First-principles data

Ag3PS4 in Pmn21, (100) surface, 15.1 Å film
functional: PBE0@PBE
electron affinity (EA): 3.28 eV

TlGaPAs in P3m1, No. 156, (11-20) surface, t_film = 10.2 Å
functional: PET-OMAD-S (machine-learned potential)
E_surf: 0.36 J/m^2

SiGe₅N₈ in R-3m, No. 166
functional: MS2
remark: doubtful: it includes the strain energy of another functional's geometry
ΔH_mix relative to Si₃N₄ (Fd-3m) and Ge₃N₄ (Fd-3m): 2.635 meV per atom

Li₅Al₄ in P-3m1, No. 164, (10-10) surface, t_film = 11.5 Å
functional: DFT-PBE
work function Φ: 3.09 eV